First-principles data

| compound | space group | system | theory | result |
|---|---|---|---|---|
| InGa5Te3Se3 | - | neutral Se-on-Te antisite (site 1 of 3) in a sheet, 36-atom cell, from the pure elements | GGA-PBEsol | defect formation energy -0.51 eV |
| (001) BiF2Cl surface | Cmcm, No. 63 | 10.8 Å film | r²SCAN | surface energy 0.34 J/m² |